Simulation summary

Crystal  Symmetry  Functional  Bulk modulus B<sub>0</sub> [GPa]  experiment
NaMgScWO<sub>6</sub>  No. 146  r2SCAN  149  -
LiAgVO4  Imma  r2SCAN  94  -
Mn<sub>3</sub>Fe<sub>2</sub>Ge  No. 13  r2SCAN  108  -
RbOCN  No. 57  r2SCAN+rVV10  25  -
Ti<sub>3</sub>O<sub>5</sub>  No. 9  r2SCAN+U  192  -
Nb<sub>2</sub>VN<sub>3</sub>  No. 164  PBEsol  339  -
ZrMn<sub>2</sub>Ru<sub>3</sub>  No. 164  r2SCAN  158  -
chalcopyrite CuBSe2  I-42d  r2SCAN  98  -
Co<sub>2</sub>Ti<sub>4</sub>N<sub>3</sub>  No. 123  PBEsol  262  -
Cs<sub>4</sub>BiCu<sub>6</sub>SbF<sub>22</sub>  No. 1  r2SCAN+U  37  -
CuZnO<sub>2</sub>  No. 33  r2SCAN+U  128  -
Sr<sub>2</sub>Al<sub>6</sub>O<sub>11</sub>  No. 58  r2SCAN  123  -
AlGeSe  No. 10  r2SCAN+rVV10  37  -
Sc<sub>3</sub>Hf<sub>4</sub>N<sub>8</sub>  No. 12  r2SCAN  221  -
Cs<sub>2</sub>PbZnO<sub>4</sub>  No. 82  r2SCAN  50  -
In<sub>3</sub>GaAl<sub>4</sub>As<sub>8</sub>  No. 111  r2SCAN  68  -
MnV2H6  I4/mmm, No. 139  r2SCAN  109  -
KMoO2  P-1  r2SCAN  116  -
MnV<sub>2</sub>F<sub>6</sub>  No. 136  r2SCAN+U  103  -
K<sub>2</sub>Mn<sub>7</sub>Fe<sub>4</sub>O<sub>20</sub>(OH)<sub>2</sub>  No. 12  r2SCAN+U  138  -
MnIr<sub>6</sub>AlB  No. 216  r2SCAN  280  -
Cu<sub>4</sub>In<sub>3</sub>AlSe<sub>8</sub>  No. 1  r2SCAN  64  -
MgMnGe  No. 129  r2SCAN  68  -
PON  No. 1  r2SCAN  59  PON (cristobalite-type, I-42d): bulk modulus 59.8 GPa (single crystal, 298 K, fourth-order Birch-Murnaghan fit to 55 GPa, single-crystal X-ray diffraction)